Calculated properties

crystal & system & method & remark & C_Q(¹⁷O) [MHz] & electric field gradient asymmetry parameter \\
\hline
InGaZnO$_4$ with an amorphous structure & O atom (bonded to 2 Ga and 2 Zn; 3.31 Å from the defect) at interstitial H (charge -1; as a hydroxyl; nearest metals Ga at 2.4 Å, Ga at 2.5 Å, Ga at 2.7 Å, In at 2.8 Å and Ga at 2.9 Å) & r2SCAN & such values missed their lab check; a learned potential made the glass; it may ionize in a larger cell; metals trap two of the electrons, and in HSE06 such forms are almost never as stable as charge +1; the sign means little, as η is near 1 & -1.54 & 0.98 \\